{"compound": "amorphous SiO2 with 4.1 OH per nm²", "system": "etch step (*O)2Si(OH)2 + H2O(g) + H2O(g) → (*O)Si(OH)3 + *OH + H2O(g) (H2O breaking the Si-O back bond, with a second H2O as the proton's relay), at a site where one Si atom starts bonded to O at 1.60, O at 1.63, O at 1.64, O at 1.64 Å, 1.45 nm² cell", "method": "HSE06-D3(BJ)//r²SCAN+rVV10", "remark": "not checked against measurements; a better way to the gas may need less; one patch of a glass that a learned potential made; one site of one small amorphous model; the surface is metastable, as it has a lower form", "desorption energy of the volatile product [eV]": 0.70}